With r2SCAN+rVV10, we obtain for Li/Sc co-substituted ZnO in the layered hexagonal phase, kept flat, with cation-site fractions of 16.7% and 16.7%, respectively (0 GPa, Zn32Li8Sc8O48 quasirandom supercell, single configuration) (remark: not checked against measurements) a unit-cell parameter a of 3.453 Å and a c lattice parameter of 4.391 Å.

Calculations on Mg substituting for Ga at the Ga core of a 90° Shockley partial in gallium antimonide GaSb (F-43m, cubic) (Burgers vector 1/6⟨112⟩, line along ⟨110⟩, glide plane (111), core structure: glide set, with the double-period reconstruction, one defect per 17.3 Å of line) with HSE06 on r2SCAN geometries (remark: the same calculation in r2SCAN missed its lab check in Si; includes the potential of a charged line, which depends on the cell; an electronic state is unsure) yield a binding energy to the dislocation (positive = attractive) at a Fermi level 0.1 eV above the VBM of 0.60 eV and a binding energy to the dislocation (positive = attractive) at a Fermi level 0.68 eV above the VBM of 0.20 eV.